Within MACE-MPA-0+D3(BJ) (machine-learned potential), CdAl2SnO6 (P-3m1) is found to have an E_f of -2.2 eV per atom.